GaN, manganese replacing gallium adjacent to a missing gallium atom, charge +1, spin 2, about C1 symmetry, nucleus: Ga with 4 N at 1.93 to 1.96 Å, 6.11 Å from the atom with the most spin
functional: r2SCAN on HSE06 geometries
remark: a state with opposed spins is lower; the ground state is unsure
⁶⁹Ga quadrupolar coupling constant CQ: 10.5 MHz
spin-up minus spin-down electron count in the atom's Voronoi cell: -0.006 electrons

adsorbed TaF5 on Al-terminated Al3Ta(110) carrying 15.1 pre-adsorbed F per nm², periodic surface cell of 1.4 square nanometres
functional: rev-vdW-DF2
remark: this method missed its lab check on clean surfaces; the surface itself rearranges; the layer rearranges into a lower form than its reference; an adsorbed state may be short-lived; the layer has a lower arrangement that the search missed; the search may have missed a lower arrangement of the layer; may include a further rebuilding of the surface
adsorption energy ΔE_ads (exothermic negative): -0.27 eV

Zn4SeS3 [P-43m], Si on Zn's site, an ordered alloy
functional: r²SCAN
nearest-neighbor Si-S distance (charge state +2): 2.17 Å
silicon displacement from the lattice site in the +2 charge state: 0.03 Å

bare tetragonal SrTiO3(001), SrO-ended, ordered monolayer of the thiol C6H6S (R-SH → RS* + H*, R = phenyl, H* on a surface anion), coverage 4.95 molecules nm⁻², 3 per surface cell
functional: r2SCAN+rVV10 on rev-vdW-DF2 geometries
remark: this kind of calculation missed its lab check; such changes were mostly too negative; protons moved, so the layer isn't quite the equation's product
ΔWF upon coating (vacuum-level offset, band bending not included): 2.42 eV

wurtzite AlN [P63mc], Ca on Al's site next to Mg on Al's site, in its lowest form at each charge
functional: DD-r2SCAN
remark: the spin is unsure; not checked against measurements
lowest of the three principal elastic dipole components, charge +1, Fermi level pinned to the VBM (positive = lattice dilation): 21.5 eV
middle eigenvalue of the elastic dipole tensor, charge state +1, EF at the valence band maximum (positive for lattice expansion): 23.2 eV
elastic dipole tensor, max. principal value (q = +1, EF at VBM, > 0 for expansion): 25.1 eV

Ce-doped antipolar orthorhombic Pbca Hf0.5Zr0.5O2 with 12.5% of the cation sites occupied by Ce, polar-phase (001) in-plane lattice, ε∥ = +2%, this phase in its lowest-energy epitaxial orientation, single quasirandom Hf14Zr14Ce4O64 supercell
functional: r²SCAN
remark: not checked against measurements
computed band gap (counting any defect levels): 2.27 eV

self-supporting (101)-cut sheet of tetragonal anatase (I41/amd) TiO2 made up of 6 layers of cations, 2×1 cell, bare, 2 Lu on Ti sites and 1 O vacancy per 39 Å² cell, dopants in the middle layers
functional: r2SCAN+rVV10
remark: not checked against measurements
solution energy (taking up bixbyite Lu2O3 and giving off rutile TiO2): 1.093 eV per Lu
magnitude of the dopant-induced change in the vacuum potential step across the slab: 0.51 eV

gas-phase ion-pair formation e⁻ + MoO2(NH2)(iPr-amd) → MoO2(NH2)⁻ + iPr-amd⁺ (rearranged) + e⁻, iPr-amd: N,N'-diisopropylacetamidinato
functional: r2SCAN-D4//ωB97X-D3(BJ)
remark: not checked against measurements
thermodynamic threshold (T = 0 K): 8.03 eV